DFT results

orthorhombic Bi₂Ca (Cmcm, #63), (001)-oriented surface, slab thickness = 6.8 Å | r2SCAN+rVV10 (remark: doubtful: it includes the strain energy of another functional's geometry) | surface energy σ: 0.8 J/m2